| compound | space group | case | functional | remark | work function φ [eV] |
|---|---|---|---|---|---|
| AuPtMg2Ba | I4mm | (1 0 0) surface plane, thickness t = 4.4 Å | r²SCAN+D3(BJ) | - | 2.84 |
| SnZnY2 | P21/m | (0 1 0) surface plane, thickness t = 6.3 Å | PBEsol | - | 3.51 |
| ZnRu2V | Fm-3m | (1 1 0) surface plane, thickness t = 6.3 Å | SOGGA | - | 4.75 |
| Mo2TaS6 | Cm | free-standing 2D crystal, 1L | r²SCAN+D3(BJ)-ATM | - | 5.97 |
| Ir4Ti4Zr5 | I4/m | (1 1 0) surface plane, thickness t = 22.4 Å | r²SCAN+SOC | - | 3.45 |
| Cu3Ni7 | C2/m | (1 1 0) surface plane, thickness t = 10.1 Å | r²SCAN+rVV10 | - | 4.74 |
| NiFe3Mn | I4mm | (1 1 0) surface plane, thickness t = 7.9 Å | SOGGA | - | 4.82 |
| SrP2 | P21/c | (0 0 1) surface plane, thickness t = 11.9 Å | LDA | doubtful: the cells may differ in a second way, such as a distortion that only some of them made, so their differences needn't come from the stated change | 4.05 |
| InPtMg2Sr | I4mm | (1 0 0) surface plane, thickness t = 10.9 Å | LDA | - | 2.89 |
| AuPtTi | P4/nmm | (1 0 0) surface plane, thickness t = 10.1 Å | HSE06 | - | 4.23 |
| PdSbF6 | Fm-3m | (0 0 1) surface plane, thickness t = 8.3 Å | MGGAC | - | 6.53 |
| tin arsenide (SnAs) | - | film with its surfaces parallel to the (10-10) planes, approximately 10 Å thick, with P on the outermost As sites | PBEsol | - | 4.94 |
| InCo2Hf2 | - | film with its surfaces parallel to the (100) planes, ca. 7 Å thick, in the ordered crystal's own setting, outermost Co sites occupied by Mn | PBEsol | - | 3.95 |
| Ag2RhSr4 | - | film with its surfaces parallel to the (110) planes, ca. 13 Å thick, in the ordered crystal's own setting, outermost Sr sites occupied by Na | HSE06 | - | 2.71 |
| Al2CuNiCo | P3m1 | (11-20) surface plane, thickness t = 7.8 Å | r2SCAN | - | 4.66 |
| TiInAgS3 | Cmcm | (0 1 0) surface plane, thickness t = 7.6 Å | LDA | - | 4.71 |
| W3Zr3N4 | C2 | (1 0 0) surface plane, thickness t = 7.8 Å | HSE12s | - | 3.45 |
| NiMgO3 | Pnma | (1 0 0) surface plane, thickness t = 7.7 Å | PBEsol | - | 6.16 |
| cobalt diselenide (CoSe2) | P-3m1 | free-standing 2D crystal, 1L | r2SCAN | - | 5.70 |
| InAg3Ba | - | film with its surfaces parallel to the (100) planes, approximately 8 Å thick, with Zn on the outermost Ag sites | r2SCAN | - | 3.40 |
| Mo5W7 | C2/m | (1 0 0) surface plane, thickness t = 13.3 Å | HSE12s | - | 4.74 |
| YLaMg | - | film with its surfaces parallel to the (100) planes, approximately 8 Å thick, with Zn on the outermost Mg sites | HSE06 | doubtful: this k-mesh is coarse for a metal | 3.06 |
| TaPt2S3Se3 | Cm | sheet, 2 layers | SCAN+rVV10 | doubtful | 4.61 |
| NbV5W4 | P4/mmm | (101) surface, 12.0 Å film | PBEsol | - | 4.04 |
| Ba2Au2Sn | Immm | (010) surface, 9.6 Å film | PBEsol | - | 3.40 |
| LaYCo2 | Amm2 | (010) surface, 6.0 Å film | optB86b-vdW | - | 3.31 |
| Au2CuSn4 | C2/m | (110) surface, 11.6 Å film | r2SCAN | - | 4.30 |
| ZnAu2PtSc4 | R-3m | (11-20) surface plane, thickness t = 11.7 Å | r2SCAN | - | 3.74 |
| Bi2Ca2Sr2S | I4/mmm | (1 0 0) surface plane, thickness t = 12.9 Å | LDA | - | 3.42 |
| B19′ TiNi | - | (0 0 1) surface plane, thickness t = 13.9 Å | r2SCAN | - | 4.00 |
| CuNiSr2 | P63/mmc | (10-10) surface plane, thickness t = 7.2 Å | r²SCAN+rVV10 | - | 2.93 |
| Au7Ag2 | P-31m | (10-10) surface, 8.6 Å film | r2SCAN | - | 4.67 |